Computed values

| crystal | symmetry | case | theory | result |
|---|---|---|---|---|
| SnZnO₂ | P4mm | - | HSE06@PBE | theoretical bandgap 2.23 eV |
| TaNbCo6 | P4/mmm | +0.75% shear strain between [110] and [001] | GGA-PBE | elastic strain energy 0.357 meV/atom; shear stress 1.260 GPa |
| WMoTe4 | P-6m2 | -3% biaxial strain in the (0001) plane | LDA | elastic strain energy 26.11 meV/atom; average in-plane normal stress (+ tensile, − compressive) -6.084 GPa |
| Ba2SnTiO6 | P4mm | +3% shear strain between [001] and [100] | GLLB-SC | theoretical minimum direct band gap 5.099 eV |
| Tb₂Gd₃Hg₃ | P6₃/mcm | - | PBE+U | formation enthalpy -0.34 eV/atom |
| NbWCN | Cm | - | GGA-PBE | near-Fermi-level density of states (DOS, window half-width ≈ 0.4 eV) 0.136 states/eV per atom |
| NbMoN2 | P-3m1 | -1% uniaxial strain along [0001] | GGA-PBE | a-axis length 2.898 Å; c lattice constant 5.697 Å; crystal density 8.691 g/cm^3; average nearest-neighbour interatomic distance 2.190 Å; d_min(Nb–first shell) 2.212 Å; longest Nb–X distance (X = first-shell neighbor) 2.212 Å |
| TaVO5 | Pm | at 1.5 GPa | GGA-PBEsol | a-axis length 3.767 Å; b lattice parameter 3.619 Å; c lattice constant 6.345 Å; crystal density 6.100 g/cm^3; average nearest-neighbour interatomic distance 1.818 Å; d_min(O–first shell) 1.674 Å |